First-principles data

When the 24 In atoms in a-In–Ga–Zn–O with cation ratio In:Ga:Zn = 2:3:1 (defect-free quenched configuration #7) is calculated with r2SCAN (remark: not checked against measurements; a learned potential made the glass), the mean initial-state ΔEB(In 1s) for the 12 sites with In–O coordination number 5 (zero at the mean of all In sites) is 0.01 eV and the mean initial-state ΔEB(In 1s) for the 10 sites with In–O coordination number 6 (zero at the mean of all In sites) is -0.01 eV.